DFT results

CrPS (P2₁3, #198)
functional: HSE
calculated smallest direct gap: 2.41 eV

VPaKO₄ (Imma, #74)
functional: r²SCAN+U
effective electron mass in the b direction: 5.0 m_e
effective electron mass in the c direction: 41 m_e
electron effective mass m_e* along the a direction: 48 m_e

LaAgCu2F8 (I-4)
functional: r²SCAN
saturation magnetisation μ_0M_s: 0.14 T

InVRh₂ (I4/mmm, #139)
functional: r²SCAN
average atomic basin volume of rhodium from Bader analysis: 17.8 Å³
average atomic basin volume of vanadium from Bader analysis: 10.2 Å³
average atomic basin volume of indium from Bader analysis: 14.5 Å³

Y2Pd6B (R-3m)
functional: r²SCAN
minimum palladium–boron bond distance d_min: 2.14 angstrom
minimum yttrium–palladium bond distance d_min: 2.90 angstrom

NiZr₃Sc₃Te₂ (P6̄2m, #189)
functional: r²SCAN
mean Bader effective charge Q_B of Sc: 1.31 e
mean Bader effective charge Q_B of Zr: 0.66 e
mean Bader effective charge Q_B of Ni: -2.37 e
mean Bader effective charge Q_B of Te: -1.77 e

BaLa3Mn4O12 (Im-3m)
functional: r²SCAN+U
D(E_F): 0.079 per eV per atom

Al₄Ba (I4/mmm, #139)
functional: r²SCAN
imaginary part of the dielectric constant due to interband transitions at 0.5 eV: 23
imaginary part of the dielectric constant due to interband transitions at 0.75 eV: 26
imaginary part of the dielectric constant due to interband transitions at 1 eV: 23
imaginary part of the dielectric constant due to interband transitions at 1.25 eV: 20
imaginary part of the dielectric constant due to interband transitions at 1.5 eV: 24
imaginary part of the dielectric constant due to interband transitions at 2 eV: 33

C₇H₁₄CuN₄S₂ (P2₁, #4)
functional: r²SCAN+rVV10
E above hull: 183 meV atom⁻¹
cohesive energy (E_coh): 4.24 eV/atom
calculated density: 1.71 g/cm3

SnPt₉Y₂ (P4/mmm, #123)
functional: r²SCAN
CIELAB lightness L*: 80
CIELAB a*: 1
CIE b*: -4
CIELAB chroma C*: 5

AgSbP₂O₈ (P3̄, #147), 121Sb Mössbauer spectroscopy
functional: r²SCAN
Sb isomer shift δ (vs. InSb): 9.29 mm/s
antimony nuclear quadrupole coupling e²Qq: 0.87 mm/s
V_zz at the Sb nucleus: -1.99 ×10²¹ V/m²
(V_xx − V_yy)/V_zz at the Sb site: 0.00

Ta₂Ba₃S₈ (R3̄m, #166)
functional: HSE
calculated bandgap energy: 3.10 eV

NaTl (Cmcm)
functional: r²SCAN
remark: elastically unstable
elastic constant C11: 24.0 GPa
elastic constant C12: 16.7 GPa
elastic constant C13: 11.6 GPa
elastic constant C22: 32.1 GPa
elastic constant C23: 4.3 GPa
elastic constant C33: 42.5 GPa

NiSnF6·6H2O (R-3)
functional: r²SCAN+U+rVV10
minimum oxygen–hydrogen bond distance d_min: 0.97 angstrom
minimum hydrogen–fluorine bond distance d_min: 1.75 angstrom
minimum tin–fluorine bond distance d_min: 1.97 angstrom
minimum nickel–oxygen bond distance d_min: 2.04 angstrom

Ga₂BaGeO₆ (C2/c, #15)
functional: r²SCAN
m_h* (2° from a): 1.8 m_e
m_h* (2° from c*): 7.2 m_e
hole effective mass along b: 24 m_e

SmRu4Sn6 (I-42m)
functional: r²SCAN
wavelength of the dip in reflectivity: 610 nm
reflectivity at the dip: 43 %

PbHgNaAs (F4̄3m, #216)
functional: r²SCAN+rVV10
calculated bandgap energy: 0.00 eV

GaMnRbF₆ (P312, #149)
functional: r²SCAN+U
saturation magnetisation μ_0M_s: 0.38 T

Ir2InAl (P4/mmm)
functional: r²SCAN
wavelength of the dip in reflectivity: 440 nm
reflectivity at the dip: 40 %

BaFe₂P₂O₈ (P3₁21, #152)
functional: r²SCAN+U shifted to the HSE06 gap
photon energy hν at the 1 per micron onset of direct absorption: 4.11 eV
calculated blueshift of the absorption onset from the bandgap: 0.50 eV
photon energy hν at the 10 per micron onset of direct absorption: 6.47 eV
direct optical absorption coefficient α at λ = 589 nm: 0.00 per μm
ideal solar cell efficiency for a 0.5 μm thick absorber with direct absorption only: 0.1 %

Zn₂AgMg₄Ba (R3̄m, #166)
functional: r²SCAN
V_zz at the Ba nucleus: -4.13 ×10²¹ V/m²
(V_xx − V_yy)/V_zz at the Ba site: 0.00
abs(C_Q) for Ba: 23.6 MHz
highest Ba NQR frequency: 11.8 MHz
V_zz at the Ag nucleus: 2.54 ×10²¹ V/m²
(V_xx − V_yy)/V_zz at the Ag site: 0.00

Pd₃Co (I4/mmm, #139)
functional: r²SCAN
D(E_F): 0.94 per eV per atom

Mn₆Mg₄RbO₁₅ (Im3̄m, #229)
functional: r²SCAN + spin-orbit coupling
spin-only magnetisation: 0.86 T

SnAuCsSe₃ (C2/m, #12)
functional: r²SCAN+rVV10
calculated smallest direct gap: 1.38 eV
calculated E_g (with SOC): 1.30 eV

Rh4Sb (I4/m)
functional: r²SCAN
reflectance at a wavelength of 450 nm: 64 %
reflectance at a wavelength of 550 nm: 71 %
reflectance at a wavelength of 633 nm: 74 %
reflectance at a wavelength of 650 nm: 73 %

Sr2ZrVO6 (P-1)
functional: r²SCAN+U
calculated smallest direct gap: 1.02 eV

RuGdSr₂O₆ (I4/m, #87)
functional: r²SCAN shifted to the HSE06 gap
calculated blueshift of the absorption onset from the bandgap: 0.70 eV
photon energy hν at the 10 per micron onset of direct absorption: 3.09 eV
direct optical absorption coefficient α at λ = 589 nm: 0.00 per μm
ideal solar cell efficiency for a 0.5 μm thick absorber with direct absorption only: 5.4 %

Rh₆Mg₅Sb (Immm, #71)
functional: r²SCAN
average atomic basin volume of magnesium from Bader analysis: 5.1 Å³
average atomic basin volume of rhodium from Bader analysis: 22.8 Å³
average atomic basin volume of antimony from Bader analysis: 16.9 Å³

ZrTiMo14 (Cmmm)
functional: r²SCAN
closest Mo–Mo contact distance: 2.68 angstrom
minimum titanium–molybdenum bond distance d_min: 2.75 angstrom
minimum zirconium–molybdenum bond distance d_min: 2.75 angstrom

GaVTi₂ (P4₂/mmc, #131)
functional: r²SCAN
enthalpy of formation: -0.31 eV/atom

CuCaGe (P6₃/mmc, #194)
functional: r²SCAN
abs(C_Q) for Cu: 25.1 MHz
highest Cu NQR frequency: 12.5 MHz
V_zz at the Ge nucleus: 3.34 ×10²¹ V/m²
(V_xx − V_yy)/V_zz at the Ge site: 0.00
abs(C_Q) for Ge: 15.8 MHz
highest Ge NQR frequency: 2.64 MHz

Pd6In2Te (P-62m)
functional: r²SCAN
elastic constant C11: 189 GPa
elastic constant C12: 132 GPa
elastic constant C13: 118 GPa
elastic constant C33: 118 GPa
elastic constant C44: 47.0 GPa